Computed values

gaseous Co(MeCp)(CO)2 (name: dicarbonyl(methylcyclopentadienyl)cobalt) was studied in binary-encounter-Bethe (BEB) theory on Hartree-Fock orbitals with an ωB97M-V threshold (remark: not checked against measurements; its ionization threshold is unsure; Hartree-Fock's electronic state may differ from DFT's), where its electron-impact TICS at 50 eV equals 18.0 Å², its electron-impact TICS at 70 eV equals 20.0 Å², its electron-impact TICS at 100 eV equals 20.3 Å², its electron-impact TICS at 200 eV equals 17.3 Å², its electron-impact TICS at 500 eV equals 10.8 Å² and its electron-impact TICS at 1000 eV equals 6.74 Å².

Within PBEsol, the band of the symmetric Mo-O stretch of O bonded to Mo (one mode per cell) at the reacting site after the step Si-H* + MoO2Cl2 → Si-MoO2Cl* + HCl on H-passivated 4H-SiC(0001) with one H per top-layer Si atom (supercell cross-section 1.0 nm²) (remark: the product may have lower forms) is found to have an average interatomic distance in the bonds that stretch of 1.683 angstrom.

HNMe2 adsorbed on bare monoclinic ZrO2(-111) (not dissociated, surface concentration 0.75E14 cm-2) was studied in RPA+rSE@PBEsol//r2SCAN+rVV10 (remark: not checked against measurements), where its adsorption energy (negative if bound) equals -1.62 eV.

CH<sub>2</sub>CH* dissociation to CH<sub>2</sub>* + CH* on Al<sub>3</sub>Ta(110)-Al was studied in r2SCAN+rVV10//rev-vdW-DF2 (remark: the same calculation in rev-vdW-DF2 missed its lab check), where its transition-state energy relative to the adsorbed reactant equals 1.22 eV.

the OH⁻ + CoO fragmentation channel in DEA to gaseous CoO(OH) was studied in PBE0-D3(BJ)//ωB97X-D3(BJ) (remark: not checked against measurements), where its thermochemical reaction threshold ΔE(0 K) equals 2.34 eV.

Within PBEsol, the band of the rock of SiH2 bonded to C and Ge (mixed with the rock of CH3 bonded to Si; one mode per cell) at the reacting site after the step SiH3CH3(g) → SiH2CH3* + H* (at neighbouring atoms of two dimers in one row (bare Si and bare Ge)) on bare Si(001)-2×1 (supercell cross-section 2.4 nm²) (remark: the product may have lower forms) is found to have a harmonic frequency ω of 420 cm^-1.

Within ωB97M-V//r2SCAN+rVV10, H<sub>2</sub>O adsorbed on the α-cristobalite SiO<sub>2</sub> (101) surface (4.9 single silanols nm⁻²) (not dissociated, surface concentration 0.61E14 cm-2) (remark: the same calculation in r2SCAN+rVV10 missed its lab check) is found to have an adsorption energy (negative if bound) of -0.68 eV.

an extra Zn atom in organosilicate glass (SiCOH) with two methyl groups to three Si (charge 0, mean over cells' lowest sites) was studied in DD-PBE0 on r2SCAN geometries (remark: not checked against measurements; the glass is a bond-switching model), where its incorporation energy relative to an isolated Zn atom equals 0.13 eV.